First-principles data

Crystal; Symmetry; Theory; Remark; Result
Ba3MnAs3; Cmce; r2SCAN+rVV10; -; magnetic moment per atom 0.57 μB per atom
Ba4TiNb3O12; Im-3m; r2SCAN+U; -; "11 component of the elastic stiffness tensor in Voigt notation 334 GPa; 12 component of the elastic stiffness tensor in Voigt notation 106 GPa; 44 component of the elastic stiffness tensor in Voigt notation 97.5 GPa"
Ba3Au4P2; C2/m; r2SCAN+rVV10; -; Fermi-level DOS including spin-orbit effects 0.19 per eV per atom
YSc2N; R-3m; DFT (r2SCAN); -; highest N NQR frequency 0.035 MHz
C7H4O2SZn; C2/c; r2SCAN+rVV10; -; "EFG Vzz (Zn) 5.47 ×10²¹ V/m²; EFG asymmetry parameter η at the Zn site 0.53; Zn quadrupolar coupling magnitude 16.1 MHz; highest Zn NQR frequency 4.61 MHz; EFG Vzz (S) 18.5 ×10²¹ V/m²; EFG asymmetry parameter η at the S site 0.46"
CePdPb; P-62m; DFT (r2SCAN); -; "ρλ along the worst axis 56.9 ×10⁻¹⁶ Ω m²; charge-current spin polarization Pj -5 %"
Sr4Cu2Fe3O8Se2; I4/mmm; DFT (r2SCAN); -; V/N 14.5 Å^3/atom
K2MnVBr6; P21/c; r2SCAN+U+rVV10; -; magnetisation μ0M 0.33 T
ZrAgZn; C2/m; DFT (r2SCAN); -; V/N 18.1 Å^3/atom
LaCu2GaAl; I-4m2; DFT (r2SCAN); -; "NN Cu–Al separation 2.51 Å; NN Cu–Ga separation 2.51 Å; NN La–Cu separation 3.19 Å"
Hf3Pd12Cu; P4/mmm; DFT (r2SCAN); -; "ħω_p (intraband, unscreened) 3.58 eV; lowest unscreened intraband plasma energy over electric-field directions 2.64 eV; lowest plasmon energy 9.49 eV; total solar absorptance of an opaque surface 46 %; daylight transmission at 10 nm thickness 11 %; spectral extent of optical hyperbolicity 0.00 eV"
VMn2As; Fm-3m; DFT (r2SCAN); -; "NN Mn–As separation 2.65 Å; NN V–Mn separation 2.65 Å"
Ni3OF5; P21; r2SCAN+U; -; "EFG Vzz (O) 16.9 ×10²¹ V/m²; EFG asymmetry parameter η at the O site 0.14; O quadrupolar coupling magnitude 10.5 MHz; highest O NQR frequency 3.13 MHz"
Cs3TaSe4; Pnma; r2SCAN+rVV10; -; "EFG Vzz (Ta) -2.95 ×10²¹ V/m²; EFG asymmetry parameter η at the Ta site 0.62; Ta quadrupolar coupling magnitude 226 MHz; highest Ta NQR frequency 46.6 MHz"
La6PtAs2Se3; C2/m; r2SCAN+rVV10; -; "EFG Vzz (As) 1.41 ×10²¹ V/m²; EFG asymmetry parameter η at the As site 0.33; As quadrupolar coupling magnitude 10.6 MHz; highest As NQR frequency 5.41 MHz"
Sc3Rh2PtGa3; P-62m; DFT (r2SCAN); elastically unstable; "11 component of the elastic stiffness tensor in Voigt notation 147 GPa; 12 component of the elastic stiffness tensor in Voigt notation 154 GPa; 13 component of the elastic stiffness tensor in Voigt notation 123 GPa; 33 component of the elastic stiffness tensor in Voigt notation 129 GPa; 44 component of the elastic stiffness tensor in Voigt notation 53.8 GPa"
V5Sb; Cmmm; DFT (r2SCAN); -; "real part of the dielectric function at 633 nm 5.7; imaginary part of the dielectric constant at a wavelength of 633 nm 21"
KScVCl6; P-31c; r2SCAN+U+rVV10; -; "electron DOS mass mde 20 m₀; effective density of states in the conduction band at room temperature 2.2e+21 cm⁻³; energy offset of the next same-spin conduction band 0.00 eV; energy separation to the opposite-spin conduction band minimum 0.00 eV; valence-band density-of-states effective mass 22 m₀; effective DOS Nv (T = 300 K) 2.6e+21 cm⁻³"
Gd2W4O15; P-1; DFT (r2SCAN); -; "theoretical smallest valence-to-conduction band separation at the same k-point 4.06 eV; theoretical fundamental gap including spin–orbit effects 3.99 eV"
FeCr2SeS3; Cm; hybrid DFT (HSE06); -; theoretical smallest valence-to-conduction band separation at the same k-point 1.82 eV
CsCeCdSe3; Cmcm; r2SCAN+rVV10; -; "me*[100] 12 m₀; electron m* (∥ c) 26 m₀"
YIrB4; I4/mmm; DFT (r2SCAN); -; "real part of the dielectric function at 633 nm 13; imaginary part of the dielectric constant at a wavelength of 633 nm 13"
C14H12ClIN2O4; P-1; r2SCAN+rVV10; -; "average Bader volume per C atom 9.0 Å3; average Bader volume per H atom 6.6 Å3; average Bader volume per O atom 15.8 Å3; average Bader volume per N atom 12.3 Å3; average Bader volume per I atom 44.4 Å3; average Bader volume per Cl atom 28.2 Å3"
Rb2Np3RuO12; P-1; r2SCAN+U; -; "energy above the hull (EAH) 54 meV/atom; ρ_calc 6.21 g cm⁻³"
LaTa4N6; Cmcm; DFT (r2SCAN); -; "Fermi-level DOS including spin-orbit effects 0.18 per eV per atom; cohesive energy including spin-orbit coupling 7.04 eV per atom"
VPdAsO; P4/nmm; DFT (r2SCAN); -; "vanadium 3d density of states at the Fermi energy per eV per vanadium atom 0.84; palladium 4d density of states at the Fermi energy per eV per palladium atom 0.58; arsenic 4s density of states at the Fermi energy per eV per arsenic atom 0.048; arsenic 4p density of states at the Fermi energy per eV per arsenic atom 0.91; oxygen 2p density of states at the Fermi energy per eV per oxygen atom 0.15"
CaTeSe2; P4/mmm; r2SCAN+rVV10; -; "real part of the dielectric function at 633 nm -14; imaginary part of the dielectric constant at a wavelength of 633 nm 1.1"
Er2S3; P21/m; DFT (r2SCAN); -; "average Bader volume per Er atom 14.8 Å3; average Bader volume per S atom 27.5 Å3"
Ba2MgPuS5; Cmc21; r2SCAN+rVV10; -; V/N 26.3 Å^3/atom
NiIr2Sn4; R-3m; DFT (r2SCAN); -; "real part of the dielectric function at 633 nm -0.25; imaginary part of the dielectric constant at a wavelength of 633 nm 16"
Ba4IrAu; I4/mcm; DFT (r2SCAN); -; theoretical fundamental gap including spin–orbit effects 0.00 eV
Pb3AtBr5; C2/m; r2SCAN+rVV10; -; "average Bader volume per Pb atom 26.3 Å3; average Bader volume per At atom 55.2 Å3; average Bader volume per Br atom 42.6 Å3"